crystal & space group & case & functional & remark & result \\
\hline
monoclinic hafnium oxide & - & defect pair of substitutional F on the O site and substitutional Zr on the Hf site, in its lowest form at each charge & HSE & not checked against measurements & Ω_rel at q = 0 3.0 Å³ \\
alpha-quartz SiO2 & P3221 & S on O's site next to Zr on Si's site, in its lowest form at each charge & r²SCAN & depends on the cell's size; not checked against measurements & relaxation volume at charge +2, Fermi level at the top of the valence band 19.6 Å³; ΔV_rel (q = +2, EF = EC) 49.4 Å³; gradient of formation energy against tensile biaxial strain, (001) plane, charge +2, p-type limit (EF at VBM) -125 meV/%; minimum ∂E_form/∂ε over orientations, uniaxial tension along [100] with lateral relaxation, charge state +2, Fermi level at Ev -180 meV/%; maximum strain derivative of the defect formation energy over orientations, uniaxial tension along [100], charge state +2, Fermi level at the VBM 32 meV/% \\
4H-SiC & P63mc & As on Si's site next to N on C's site, in its lowest form at each charge & r²SCAN & not checked against measurements & Ω_rel at q = 0 5.5 Å³; biaxial strain coefficient of the formation energy, (001) plane, tensile strain positive, charge state q = 0 -203 meV/%; strain sensitivity of the defect formation energy under [100] uniaxial tensile stress, signed minimum over orientations (q = 0) -134 meV/%; dE_f/dε for uniaxial stress ∥ [100] (ε > 0 in tension, q = 0, max. over orientations) 24 meV/% \\